First-principles data

formula	space group	method	result
C10H18Cl2CoN6	P-1, #2	r2SCAN+rVV10	number of electrons in occupied 3d states per Co atom 7.3; centre of gravity of the occupied Co 3d states with respect to the top of the valence band -2.10 eV; number of electrons in occupied 2p states per C atom 2.8; centre of gravity of the occupied C 2p states with respect to the top of the valence band -5.49 eV; number of electrons in occupied 2p states per N atom 3.6; centre of gravity of the occupied N 2p states with respect to the top of the valence band -5.89 eV
HfMoGa6	P4/mmm	r2SCAN	number of electrons in occupied 4p states per Ga atom 2.0; occupied Ga 4p band center relative to the Fermi level -4.51 eV
Rb2SrPbCl6	P2_1/c, #14	r2SCAN+rVV10	EFG Vzz (Rb) -1.87 ×10²¹ V/m²; (Vxx − Vyy)/Vzz at the Rb site 0.46; unsigned quadrupole coupling constant (QCC) of Rb 6.04 MHz; highest Rb NQR frequency 3.13 MHz; EFG Vzz (Sr) 0.72 ×10²¹ V/m²; (Vxx − Vyy)/Vzz at the Sr site 0.75
Sr3In	P4/mmm, #123	r2SCAN	formation enthalpy -0.28 eV per atom
LaYRu2Sn2	Cm, #8	r2SCAN	optical reflectivity R at 450 nm 45 %; optical reflectivity R at 550 nm 48 %; optical reflectivity R at 633 nm 51 %; optical reflectivity R at 650 nm 52 %
UIrSi	Pnma, #62	r2SCAN	EFG Vzz (Si) 2.37 ×10²¹ V/m²; (Vxx − Vyy)/Vzz at the Si site 0.09
Nb12P7	P-6, #174	r2SCAN	Nb 4d projected DOS at the Fermi level (states/eV per Nb atom) 0.42; P 3p projected DOS at the Fermi level (states/eV per P atom) 0.087
K2NaPuF6	P21/c	HSE06	calculated smallest valence-to-conduction band separation at the same k-point 3.93 eV
CsAgBr6	P-1, #2	r2SCAN+rVV10	mean atomic volume 32.4 A^3/atom
RbLiPuS3	Cmcm	r2SCAN+rVV10	me* 6.00 m0
Bi2CmO4I	P4/mmm, #123	r2SCAN shifted to the HSE06 gap	static refractive index n(0) 2.37; high-frequency dielectric constant 5.60; refractive index at a wavelength of 589 nm 2.47; double refraction at long wavelengths 0.104; Δn(589 nm) 0.121; E_onset (direct absorption, α = 1/μm) 3.20 eV
Ba2(HF2)(PF6)F2	P-1, #2	r2SCAN + SOC	spin splitting of the valence band 0.00 meV; valence-band spin-splitting coefficient α 0.00 eV Å; spin-orbit-induced spin splitting in the conduction band 0.00 meV; k-linear conduction-band spin-splitting coefficient 0.00 eV Å
YbGa4Ge2	I4cm, #108	r2SCAN	Fermi-level density of states 0.39 per eV per atom
LaCu4Ag	F-43m, #216	r2SCAN	mean atomic volume 15.9 A^3/atom
Sc4NTe3	Cmmm	r2SCAN	magnetization M 0.04 μ_B/atom
CoPd4Pt	C2/m, #12	r2SCAN	elastic stiffness C44 62.7 GPa; elastic stiffness C55 61.3 GPa; elastic stiffness C66 78.4 GPa; elastic stiffness C15 24.6 GPa; elastic stiffness C25 -23.4 GPa; elastic stiffness C35 -4.1 GPa
Sc3NiPt2Sn3	P-62m, #189	r2SCAN	Fermi-level density of states g(EF) in the presence of SOC 0.23 per eV per atom
Sc2CoNiGa10	P4/mmm, #123	r2SCAN	number of electrons in occupied 4s states per Ga atom 1.1; occupied Ga 4s band center relative to the Fermi level -6.93 eV; number of electrons in occupied 4p states per Ga atom 2.1; occupied Ga 4p band center relative to the Fermi level -4.15 eV
Rb2Tl2PdO6	C2/m, #12	r2SCAN	number of electrons in occupied 4p states per Rb atom 5.9; centre of gravity of the occupied Rb 4p states with respect to the top of the valence band -10.03 eV; number of electrons in occupied 6s states per Tl atom 0.9; centre of gravity of the occupied Tl 6s states with respect to the top of the valence band -4.95 eV; number of electrons in occupied 6p states per Tl atom 0.7; centre of gravity of the occupied Tl 6p states with respect to the top of the valence band -2.89 eV
Ca2MgPtAl3Ge2	Amm2, #38	r2SCAN	bare conduction-electron plasma energy Ep 3.65 eV; minimum Drude plasma frequency over polarization directions 3.46 eV; lowest plasmon energy 14.88 eV; fraction of incident sunlight absorbed by an opaque specimen 49 %; VLT (10 nm film) 20 %; hyperbolic bandwidth 0.00 eV
GaAl2N3	Cc	r2SCAN	Pugh's ratio B/G 1.65; longitudinal wave velocity 9.34 km/s; transverse wave speed cT 5.41 km/s; Debye sound velocity vD 6.00 km/s; TD 810 K; amorphous limit of the lattice thermal conductivity 2.3 W/(m·K)
Zr4InSnN2	P-6m2, #187	r2SCAN	interband part of Im ε(ω) at a photon energy of 3 eV 13; interband part of Im ε(ω) at a photon energy of 5 eV 8.6
Mg3Ir2PtIn3	P-62m, #189	r2SCAN	EFG Vzz (Mg) -1.31 ×10²¹ V/m²; (Vxx − Vyy)/Vzz at the Mg site 0.70; unsigned quadrupole coupling constant (QCC) of Mg 6.31 MHz; highest Mg NQR frequency 1.76 MHz; EFG Vzz (In) -7.40 ×10²¹ V/m²; (Vxx − Vyy)/Vzz at the In site 0.47
CsMgVI6	C2, #5	HSE06	largest sphere-integrated V moment magnitude 1.98 μ_B